With rev-vdW-DF2, we obtain for the elementary step CHCHCHCHC* + O* → CCHCHCHC* + OH* on Ru(10-15) a C-H bond length in the transition state (breaking bond) of 1.25 angstrom, a H-O bond length in the transition state (forming bond) of 1.39 angstrom, an absolute value of the transition-state imaginary frequency, frozen slab of 1020 cm⁻¹, a net Bader charge of the adsorbate at the transition state of -1.76 e and a ΔZPE‡ (forward) of -0.04 eV. With rev-vdW-DF2, we obtain for the reaction Mo(PhEt)* → Mo(cyclo[C(CHCH3)CHCHCHCHCH])* + H* on Mo(321) (PhEt: ethylbenzene) (remark: the barrier may be too low, as DFT didn't follow the whole path) a C-H bond length in the transition state (breaking bond) of 1.49 angstrom, an absolute value of the transition-state imaginary frequency, frozen slab of 828 cm⁻¹, a net Bader charge of the adsorbate at the transition state of -0.55 e and a ΔZPE‡ (forward) of -0.05 eV.